{"compound": "hydroxylated (101) surface of α-cristobalite SiO2, 4.9 OH nm⁻², all single silanols", "system": "reaction O-WF5* + H2O → O-WF4(OH)* + HF (co-reactant's ligand exchange; following O-H* + WF6 → O-WF5* + HF; the grafted W is bonded to one O of the surface), in-plane supercell area 1.63 nm²", "method": "r²SCAN+rVV10", "Bader charge of the reacting W atom at the transition state [e]": 3.41, "Bader charge of the reacting F atom at the transition state [e]": -0.73}
{"compound": "diamond cubic Si", "space_group": "Fd-3m", "system": "Mg on Si's site, charge 0, spin 1, about C3v symmetry", "method": "PBEsol on HSE06 geometries", "remark": "such values missed their lab check; not corrected for spin contamination", "zero-field splitting D (spin-spin part only) [MHz]": 357, "size of the zero-field splitting E (spin-spin part only) [MHz]": 0.00}
{"compound": "bare Ru(0001)", "system": "reaction Si(nBu)(OH)3 → Si(nBu)(OH)2* + OH* (Si(nBu)(OH)3 = butyltrihydroxysilane), 1.01 nm² cell", "method": "r²SCAN+rVV10", "Bader charge of the reacting Si atom at the transition state [e]": 2.43, "Bader charge of the reacting O atom at the transition state [e]": -1.19}
{"compound": "InGaZnO4 with an amorphous structure", "system": "O atom (bonded to 1 In, 1 Ga and 1 Zn; 2.74 Å from the defect) at an O vacancy holding one H (charge -1; as H on metal; the missing O was bonded to 2 In and 1 Zn; nearest metals In at 2.0 Å, In at 2.1 Å, Zn at 2.4 Å, Ga at 2.8 Å and Ga at 2.9 Å)", "method": "HSE06 on r²SCAN geometries", "remark": "such values missed their lab check; a learned potential made the glass; metals trap two of the electrons, and in HSE06 such forms are almost never as stable as charge +1", "quadrupole coupling C_Q of ¹⁷O [MHz]": 4.11}
{"compound": "gaseous Si(CF3)F2", "system": "name: difluoro(trifluoromethyl)silicon", "method": "binary-encounter-Bethe (BEB) theory on Hartree-Fock orbitals with an ωB97M-V threshold", "remark": "not checked against measurements", "total electron-impact ionization cross section at 12 eV [Å²]": 0.128, "total electron-impact ionization cross section at 15 eV [Å²]": 0.317, "total electron-impact ionization cross section at 20 eV [Å²]": 0.849, "total electron-impact ionization cross section at 30 eV [Å²]": 3.21, "total electron-impact ionization cross section at 50 eV [Å²]": 6.12, "total electron-impact ionization cross section at 70 eV [Å²]": 7.44}
{"compound": "SnMe(NMe2)3 adsorbed on bare Cu(111)", "system": "coverage 0.67 per nm², reacted: split into SnC5H15N2 (on Cu) and C2H6N (on Cu), 1 Sn-N bond opened", "method": "vdW-DF2", "remark": "the same calculation in r2SCAN+rVV10 missed its lab check; other products may be lower", "reactive adsorption energy from the gas (negative if exothermic) [eV]": -1.47}
{"compound": "rupture of the Si–O linkage of Si(OH)3-OSiH3 (a molecular model of SiO2) on attack by HF together with CH3COOH in water", "system": "3 additional explicit water molecules, 1 M preassociated etchant, associative pathway", "method": "ωB97M-V/SMD//B3LYP-D4", "remark": "this method missed its lab check; a structure keeps a stray imaginary mode", "electronic energy of the second intermediate relative to the separated reactants (adduct) [kJ/mol]": -54.9}
{"compound": "intact O2 molecule in the interstitial space of amorphous In–Ga–Zn oxide (In/Ga/Zn = 1/3/2)", "system": "at a site beside a void where it rests at charge 0 as a triplet O2 molecule, with O bonded to In at 2.39 Å, and O bonded to Zn at 2.41 Å", "method": "HSE06", "remark": "a learned potential made the glass; not checked against measurements, and a related check on crystals missed; one site in one model", "effective correlation energy U [eV]": 0.40}
{"compound": "rs-MgO (16-f.u. supercell, 3 Mg replaced with Be)", "system": "constant-strain, single-domain values at 0 K for one stress-free quasirandom P1 structure, pseudocubic axes ordered a ≤ b ≤ c", "method": "LDA", "remark": "not checked against measurements; r2SCAN+rVV10 misses the rise in permittivity seen in real (Be,Mg)O films", "permittivity between fields of ±1 MV/cm (along b)": 10.4, "polarization induced by 1 MV/cm (along b) [μC/cm²]": 0.83, "energy density stored at 1 MV/cm (along b) [J/cm³]": 0.42}
{"compound": "an isolated pair of neutral Nb atoms", "system": "lowest electronic state found, spin-unrestricted", "method": "scalar-relativistic r²SCAN", "remark": "spin-contaminated, so the true ground state's may differ", "net number of unpaired spins (0.45 Å apart)": 0.00, "net number of unpaired spins (0.5 Å apart)": 0.00, "net number of unpaired spins (2 Å apart)": 0.00}
{"compound": "bare NiSi(010), in the setting Pnma, whose b is the shortest axis", "system": "C atom (bonded to 3 H and C) of intact adsorbed EtOH, coverage 0.89 per nm²", "method": "r²SCAN+rVV10", "remark": "the thin slab distorts; the surface is metastable, as it has a lower form", "bond length C-H [Å]": 1.09, "bond length C-C [Å]": 1.50, "height above the adsorbate-free surface's top heavy atom [Å]": 3.4}
{"compound": "melt-quenched TiN thin film on CsCl-type RuAl(110)", "system": "layer with 44 atoms nm⁻², mean of 2 structures, cell cross-section 101 Å²", "method": "r²SCAN + Boltzmann transport", "remark": "this method missed its lab check on pure metals; a learned potential made the layer; so thin a layer can crystallize, which makes the result depend on the cell", "diffuseness 1 - p of electron scattering (share of drift momentum lost, 0 if specular)": 0.586, "added resistivity times thickness per surface of a thick film (averaged over current directions) [μΩ cm nm]": 6.39, "added resistivity times thickness per surface of a thick film (current along [001]) [μΩ cm nm]": 2.89, "added resistivity times thickness per surface of a thick film (current along [1-10]) [μΩ cm nm]": 9.89}